Calculated properties

CdLiRbSe2 in I-4m2 / hybrid DFT (HSE06) (remark: doubtful: it includes the strain energy of another functional's geometry) / formation energy from the elements: -1.15 eV atom⁻¹
MnAgKCl6 in P312 / hybrid DFT (HSE06) / magnetic moment: 0.33 μB per atom
CdRuGa in Cmcm / DFT-PBEsol / formation energy from the elements: -0.02 eV atom⁻¹
Cu2TiIn3O6 in C2/m / DFT (r2SCAN) / mean atomic volume: 14.1 Å³/atom
CsICl6 in R-3, -4.5% equibiaxial strain in (0001) / hybrid DFT (HSE06) / strong optical absorption onset E_onset at 10 μm⁻¹: 3.345 eV / refractive index n (λ = 589 nm): 2.215 / extinction coefficient at 589 nm: 0.000 / refractive index n (λ = 193 nm): 0.536 / extinction coefficient at 193 nm: 1.791
Al2Li5Ca2 in P4/mmm / hybrid DFT (HSE06) (remark: doubtful) / electronic DOS in a window of about ±0.2 eV centered on the Fermi energy: 0.442 states/eV per atom
L12 AlPt3, +2% equibiaxial strain in (111) / HSEsol / electronic DOS in a window of about ±0.2 eV centered on the Fermi energy: 0.492 states/eV per atom / average Fermi velocity: 5.422 10⁵ m/s
In2TeSe in P-6m2, ordered, space group P-6m2, 0% unlike pairs / rev-vdW-DF2 / mean atomic volume: 32.9 Å³/atom
CdMnPbF6 in P312, cell parameters taken from PbMnZnF6 / hybrid DFT (HSE06) / magnetic moment: 0.56 μB per atom
Sn3Hf2S2Se8 in P3m1, +1.5% equibiaxial strain in (0001) / PET-MAD-S 1.6+D3(BJ) (machine-learned potential) / strain-induced change in total energy: 4.686 meV atom⁻¹ / avg. in-plane stress (+ = tension): 1.960 GPa
NiCuMn2Se4 in P-42m / MACE-MPA-0 (machine-learned potential) / lowest optical phonon frequency at Γ (imaginary shown as negative): -34.02 cm^-1
Sn3Ge5Se2Te6 in Cm / DFT (r2SCAN) (remark: doubtful: it includes the strain energy of another functional's geometry) / formation energy from the elements: -0.13 eV atom⁻¹
Ru2Sc in Fd-3m / MACE-MPA-0 (machine-learned potential) / formation energy from the elements: -0.33 eV atom⁻¹
VZr2S2Se4 in P3m1 / HSE03 / magnetic moment: 0.13 μB per atom
LiCu2Au in I-4m2, cell parameters taken from AuCu2Mg / hybrid DFT (HSE06) / theoretical band gap: 0.00 eV
Cd4MgS3Se2 in R3m / DFT (r2SCAN) / lattice parameter along the a axis: 4.196 Å / unit-cell parameter c: 51.51 Å / volumetric mass density: 4.619 g cm⁻³ / mean nearest-neighbour distance: 2.546 Å
La4Pd3Rh in P-1, +2% biaxial strain in the (001) plane / HISS / theoretical band gap: 0.00 eV
C5H5ClIAs in P2_1/m / r2SCAN+D3(BJ)-ATM / formation energy from the elements: 0.02 eV atom⁻¹
Cs2Te5 in C2/m / hybrid DFT (HSE06) / theoretical minimum direct band gap: 1.403 eV
Sn3MgPb2S6 in C2/m / PET-MAD-S 1.6 (machine-learned potential) / bulk modulus B_0: 36 GPa
Pd2Rh7Ni in C2 / HISS / electronic DOS in a window of about ±0.2 eV centered on the Fermi energy: 0.394 states/eV per atom / spin polarization near the Fermi level: -63.05 % / max. atomic spin moment m_s: 1.592 μB
BiInCs2Br6 in Fm-3m, +2% equibiaxial strain in (001) / DFT-PBEsol / hole effective mass m_h* harmonically averaged over directions: 0.061 m0 / strain-induced change in total energy: 4.063 meV atom⁻¹ / avg. in-plane stress (+ = tension): 0.807 GPa
ZnSnSSe in R3m / PET-MAD-S 1.6 (machine-learned potential) (remark: doubtful: the cell is unstable against strain in DFT) / c11: 65.37 GPa / c12: 34.71 GPa / c13: 26.20 GPa / c33: 53.89 GPa / c44: -23.55 GPa
CuS2O7 in P-1 / LDA+U (remark: doubtful) / electron effective mass m*: 2.39 m0